Task: estimate the mBJ result for the indium aluminum arsenide InAl₂As₃ (space group Cm, No. 8) (Cm site ordering).
Answer: median of the energy distribution of optical transitions 4.659 eV

Q: What does r²SCAN+D3(BJ) give for sulphur trioxide (SO₃) (space group P2₁/c, No. 14) (+2% biaxial strain parallel to (001))?
A: The median of the energy distribution of optical transitions is 11.56 eV, the total energy per atom referenced to zero strain is 0.780 meV per atom and the direction-averaged in-plane stress σ_ip (positive for tension) is 0.978 GPa.

Task: estimate the rev-vdW-DF2 result for β-PbO (space group Pbcm) (+2% uniaxial strain along [010], other dimensions held).
Answer: median of the energy distribution of optical transitions 4.675 eV, total energy per atom referenced to zero strain 0.543 meV per atom and uniaxial tensile stress (negative in compression) 0.757 GPa

Q: What does DFT-r2SCAN give for CsSbN2 (space group Fd-3m)?
A: The median of the energy distribution of optical transitions is 5.913 eV.

Task: estimate the QSGW+BSE result for Ge₃PbTe₄ (space group R3m, No. 160) (at 3 GPa).
Answer: median of the energy distribution of optical transitions 1.899 eV

Q: What does DFT-r2SCAN give for wolframite indium tantalate (+2% biaxial strain in (010), no Poisson relaxation)?
A: The median of the energy distribution of optical transitions is 7.825 eV, the total energy per atom referenced to zero strain is 12.30 meV per atom and the direction-averaged in-plane stress σ_ip (positive for tension) is 8.271 GPa.

Q: What does HSE06+BSE give for SnPbMg2Se2Te2 (space group P3m1)?
A: The median of the energy distribution of optical transitions is 3.680 eV.

Q: What does v2-sregTM give for 4H-ZnS (space group P63mc) (-0.5% biaxial strain in the (11-20) plane)?
A: The median of the energy distribution of optical transitions is 6.380 eV.

Q: What does DFT-PBEsol give for B₂GeMgO₆ (space group R-3, No. 148)?
A: The median of the energy distribution of optical transitions is 11.37 eV.

Q: What does TASK give for As₆BIn₅ (space group Pm, No. 6) (+2% biaxial strain parallel to (001))?
A: The median of the energy distribution of optical transitions is 3.900 eV.

Task: estimate the SOGGA11 result for Zr2N2Te (space group Immm) (+3% biaxial strain in the (001) plane).
Answer: median of the energy distribution of optical transitions 3.818 eV, total energy per atom referenced to zero strain 22.02 meV per atom and direction-averaged in-plane stress σ_ip (positive for tension) 6.041 GPa

Q: What does DFT-r2SCAN give for KAlSe2 (space group I4/mcm)?
A: The median of the energy distribution of optical transitions is 6.651 eV.

Q: What does DFT-PBEsol give for calcium hexafluorotitanate (CaTiF₆) (space group R-3, No. 148)?
A: The median of the energy distribution of optical transitions is 9.479 eV.

Task: estimate the HSE06+BSE result for PZO (PbZrO₃) (space group Amm2, No. 38).
Answer: median of the energy distribution of optical transitions 6.117 eV

Q: What does BEEF-vdW give for Bi₃SbSe₂Te₄ (space group Pm, No. 6)?
A: The median of the energy distribution of optical transitions is 2.162 eV.

Q: What does AK13 give for KNbO3 (space group Pm-3m)?
A: The median of the energy distribution of optical transitions is 5.258 eV.

Task: estimate the DFT-PBEsol result for Li2SiSe3 (space group Cmc21).
Answer: median of the energy distribution of optical transitions 5.711 eV

Task: estimate the DFT-r2SCAN result for SrCu2SiSe4 (space group I222).
Answer: median of the energy distribution of optical transitions 5.338 eV

Task: estimate the BEEF-vdW result for InLuGe2O7 (space group C2/m).
Answer: median of the energy distribution of optical transitions 9.111 eV

Q: What does DFT-PBEsol give for K2SnBr6 (space group I4/m)?
A: The median of the energy distribution of optical transitions is 6.961 eV.

Q: What does DFT-PBEsol give for chalcopyrite silver aluminium selenide (space group I-42d, No. 122) (uniaxially strained by +0.8% along [110])?
A: The median of the energy distribution of optical transitions is 4.905 eV, the total energy per atom referenced to zero strain is 0.260 meV per atom and the uniaxial tensile stress (negative in compression) is 0.441 GPa.

Task: estimate the HSE06+BSE result for the tin phosphide Sn₃P₄ (space group P-43m, No. 215).
Answer: median of the energy distribution of optical transitions 3.732 eV

Q: What does DFT-r2SCAN give for MgAl2O4 spinel (space group Fd-3m) (+1.5% uniaxial strain along [111], other dimensions held)?
A: The median of the energy distribution of optical transitions is 13.74 eV, the total energy per atom referenced to zero strain is 2.477 meV per atom and the uniaxial tensile stress (negative in compression) is 6.042 GPa.

Q: What does HSE06+BSE give for the rubidium sodium cobalt hydride Rb₂NaCoH₆ (space group P-3m1, No. 164)?
A: The median of the energy distribution of optical transitions is 6.935 eV.